DFT results

## SiCl* on Co/Si-terminated CoSi₂(110)
rev-vdW-DF2 results
closest Si(ads)–Co(surf) contact: 2.54 Å
shortest Si(adsorbate)–Si(surface) bond length: 2.60 Å
Si–Cl bond length in the adsorbate: 2.08 Å